First-principles data

formula, space group, case, functional, principal ¹³C hyperfine value (smallest in size) [MHz], principal ¹³C hyperfine value (middle in size) [MHz], principal ¹³C hyperfine value (largest in size) [MHz], core-polarization part of the isotropic ¹³C hyperfine coupling [MHz]
C, Fd-3m, "Cl on C's site, charge -1, spin 1, about C2v symmetry, nucleus: C with 4 C at 1.53 to 1.54 Å, 3.72 Å from the atom with the most spin, mean of 4 alike", HSE, 7.04, 7.16, 8.87, -0.35